First-principles data

Compound & System & Functional & Remark & Result \\
\hline
S in bcc Mo (at the Σ7 (321)[-111] STGB) & interstitial solute, N/A = 2.69 nm⁻² & r2SCAN + Landauer transport & this method missed its lab check on pure metals' clean boundaries; may not be converged & specific resistance added to the clean boundary's 0.261 fΩ m²; specific resistance 1.03 fΩ m²; mean electron reflection probability 55.0 %; Landauer conductance per area 0.5354 ×10¹⁵ S/m² \\
cubic O3Sc2 & P_Sc center, at the 8a Wyckoff position with 6 O nearest neighbours, average distance 2.12 Å & HSE06 & a further charge may be stable & highest stable charge 2 e; lowest stable charge 0.00 e \\